Simulation summary

Calculations on a (10-10)-oriented RhCo surface (P6_3/mmc) (4.6 Å thick film) with GGA-PBE yield an average nearest-neighbour interatomic distance of 2.476 Å, an extent of the slab's atomic coordinates along the surface normal of 3.519 Å and a smallest interatomic separation of 2.392 Å.
Calculations on a (100)-oriented B19 WIr surface (Pmma) (6.7 Å thick film) with r2SCAN meta-GGA yield an average nearest-neighbour interatomic distance of 2.662 Å, an extent of the slab's atomic coordinates along the surface normal of 4.349 Å and a smallest interatomic separation of 2.652 Å.
Calculations on an ultrathin sheet of Ga2TeSe (R3m) (number of layers: 1) with PBE+D3(BJ) yield an average nearest-neighbour interatomic distance of 2.513 Å, a thickness between the outermost atoms of 4.897 Å and a cell length a of 3.932 Å.
With PBE+D3(BJ), we obtain for an ultrathin sheet of PdNb2S6 (C2/m) (2 ML) an average nearest-neighbour interatomic distance of 2.400 Å, a thickness between the outermost atoms of 9.385 Å and an average interlayer distance d of 5.725 Å.
With GGA-PBE, we obtain for a (110)-oriented ZrTiSi4 surface (F222) (8.6 Å thick film) an average nearest-neighbour interatomic distance of 2.546 Å, an extent of the slab's atomic coordinates along the surface normal of 7.733 Å and a smallest interatomic separation of 2.453 Å.
With GGA-PBEsol, we obtain for the (001) surface of PdSbSe (P213) (12.6 Å film) an average nearest-neighbour interatomic distance of 2.578 Å, an extent of the slab's atomic coordinates along the surface normal of 11.02 Å and a smallest interatomic separation of 2.533 Å.
With GGA-PBE, we obtain for the (001) surface of Mn2Fe3 (Immm) (12.5 Å film) (remark: doubtful) an average nearest-neighbour interatomic distance of 2.418 Å, an extent of the slab's atomic coordinates along the surface normal of 11.05 Å and a smallest interatomic separation of 2.357 Å.
With GGA-PBEsol, we obtain for a (100) slab of Ba-122 (BaFe2As2) (3.9 Å thick film) (remark: doubtful) an average nearest-neighbour interatomic distance of 2.443 Å, an extent of the slab's atomic coordinates along the surface normal of 3.422 Å and a smallest interatomic separation of 2.239 Å.
With GGA-PBE, we obtain for a (10-10)-oriented Ti3CN2 surface (P-3m1) (7.9 Å thick film) an average nearest-neighbour interatomic distance of 1.986 Å, an extent of the slab's atomic coordinates along the surface normal of 6.610 Å and a smallest interatomic separation of 1.897 Å.
With GGA-PBEsol, we obtain for a (100)-oriented InBi surface (P4/nmm) (12.2 Å thick film) an average nearest-neighbour interatomic distance of 3.081 Å, an extent of the slab's atomic coordinates along the surface normal of 9.553 Å and a smallest interatomic separation of 3.030 Å.
With GGA-PBEsol, we obtain for a (11-20)-oriented Ga3AsSb2 surface (P3m1) (4.2 Å thick film) an average nearest-neighbour interatomic distance of 2.515 Å, an extent of the slab's atomic coordinates along the surface normal of 2.865 Å and a smallest interatomic separation of 2.419 Å.
Calculations on a (001)-oriented Co2Ni3 surface (Immm) (6.1 Å thick film) with GGA-PBEsol yield an average nearest-neighbour interatomic distance of 2.354 Å, an extent of the slab's atomic coordinates along the surface normal of 4.688 Å and a smallest interatomic separation of 2.344 Å.
Calculations on a (0001)-oriented t-Te surface (9.9 Å thick film) with GGA-PBE yield an average nearest-neighbour interatomic distance of 2.817 Å, an extent of the slab's atomic coordinates along the surface normal of 7.129 Å and a smallest interatomic separation of 2.733 Å.
With GGA-PBE, we obtain for a (100)-oriented NbAs2 surface (C2/m) (16.4 Å thick film) an average nearest-neighbour interatomic distance of 2.634 Å, an extent of the slab's atomic coordinates along the surface normal of 14.79 Å and a smallest interatomic separation of 2.505 Å.
Calculations on the (010) surface of RbAuBr3 (C2/m) (14.9 Å film) with GGA-PBE yield an average nearest-neighbour interatomic distance of 2.688 Å, an extent of the slab's atomic coordinates along the surface normal of 14.62 Å and a smallest interatomic separation of 2.448 Å.
With GGA-PBE, we obtain for the (100) surface of GaAlP2 (P-4m2) (13.6 Å film) an average nearest-neighbour interatomic distance of 2.363 Å, an extent of the slab's atomic coordinates along the surface normal of 12.08 Å and a smallest interatomic separation of 2.329 Å.
Calculations on a (100)-oriented GeSi2C2Sn surface (I-4m2) (5.2 Å thick film) with r2SCAN meta-GGA yield an average nearest-neighbour interatomic distance of 2.014 Å, an extent of the slab's atomic coordinates along the surface normal of 4.552 Å and a smallest interatomic separation of 1.829 Å.
Calculations on a (110)-oriented CoCuAl2 surface (P4/mmm) (4.0 Å thick film) with GGA-PBEsol yield an average nearest-neighbour interatomic distance of 2.470 Å, an extent of the slab's atomic coordinates along the surface normal of 2.064 Å and a smallest interatomic separation of 2.441 Å.
With DFT-LDA, we obtain for a (0001)-oriented C40 TaSi2 surface (8.7 Å thick film) an average nearest-neighbour interatomic distance of 2.559 Å, an extent of the slab's atomic coordinates along the surface normal of 6.667 Å and a smallest interatomic separation of 2.510 Å.
Calculations on a (010)-oriented TiVSi4 surface (Amm2) (6.9 Å thick film) with GGA-PBEsol yield an average nearest-neighbour interatomic distance of 2.440 Å, an extent of the slab's atomic coordinates along the surface normal of 5.567 Å and a smallest interatomic separation of 2.379 Å.
Calculations on a (111)-oriented fluorite-type CoSi2 surface (6.1 Å thick film) with GGA-PBEsol yield an average nearest-neighbour interatomic distance of 2.279 Å, an extent of the slab's atomic coordinates along the surface normal of 4.427 Å and a smallest interatomic separation of 2.270 Å.
With GGA-PBEsol, we obtain for a (110)-oriented Mg2PdZn surface (P4/mmm) (9.1 Å thick film) an average nearest-neighbour interatomic distance of 2.712 Å, an extent of the slab's atomic coordinates along the surface normal of 7.020 Å and a smallest interatomic separation of 2.632 Å.
Calculations on a (100) thin film of CaCO (~9 Å thick, outermost C replaced by B) with GGA-PBEsol yield an average nearest-neighbour interatomic distance of 1.650 Å, a thickness between the outermost atoms of 8.155 Å and a separation between a replacement atom and the closest atom in the rest of the thin film of 1.266 Å.
With PBE+D3(BJ), we obtain for an ultrathin sheet of ZnTiO2Cl2 (Pmm2) (number of layers: 1) an average nearest-neighbour interatomic distance of 2.095 Å, a thickness between the outermost atoms of 5.413 Å, a cell length a of 3.341 Å and a unit-cell edge length b of 3.714 Å.
With GGA-PBEsol, we obtain for a (110)-oriented cubic CdF2 surface (21.0 Å thick film) an average nearest-neighbour interatomic distance of 2.306 Å, an extent of the slab's atomic coordinates along the surface normal of 19.11 Å and a smallest interatomic separation of 2.244 Å.
Calculations on a (001)-oriented MoPt2 surface (Immm) (12.4 Å thick film) with GGA-PBEsol yield an average nearest-neighbour interatomic distance of 2.697 Å, an extent of the slab's atomic coordinates along the surface normal of 10.84 Å and a smallest interatomic separation of 2.674 Å.
With GGA-PBEsol, we obtain for the (100) surface of CaGaN (P4/nmm) (3.5 Å film) an average nearest-neighbour interatomic distance of 1.947 Å, an extent of the slab's atomic coordinates along the surface normal of 1.868 Å and a smallest interatomic separation of 1.809 Å.
With GGA-PBE, we obtain for a (001)-oriented rock-salt ZrC surface (Fm-3m) (9.4 Å thick film) an average nearest-neighbour interatomic distance of 2.299 Å, an extent of the slab's atomic coordinates along the surface normal of 7.030 Å and a smallest interatomic separation of 2.250 Å.
With GGA-PBEsol, we obtain for a (11-20)-oriented Nb2CN surface (P-3m1) (10.5 Å thick film) an average nearest-neighbour interatomic distance of 2.130 Å, an extent of the slab's atomic coordinates along the surface normal of 8.988 Å and a smallest interatomic separation of 2.013 Å.
Calculations on a (100)-oriented GaAl2PAs2 surface (I-4m2) (4.0 Å thick film) with GGA-PBE yield an average nearest-neighbour interatomic distance of 2.370 Å, an extent of the slab's atomic coordinates along the surface normal of 3.080 Å and a smallest interatomic separation of 2.298 Å.
Calculations on a (100)-oriented SnSb surface (P4/mmm) (9.3 Å thick film) with GGA-PBE yield an average nearest-neighbour interatomic distance of 3.036 Å, an extent of the slab's atomic coordinates along the surface normal of 6.099 Å and a smallest interatomic separation of 3.023 Å.
With GGA-PBE, we obtain for a (110)-oriented B1 LaAs surface (10.9 Å thick film) an average nearest-neighbour interatomic distance of 3.016 Å, an extent of the slab's atomic coordinates along the surface normal of 8.668 Å and a smallest interatomic separation of 2.957 Å.